{"formula": "Hf1 Sn2", "sg": "No. 63", "case": "biaxially strained by -2.25% in the (001) plane", "xc": "MACE-MPA-0 (machine-learned potential)", "remark": "without LO-TO splitting", "highest zone-center phonon [cm⁻¹]": 180}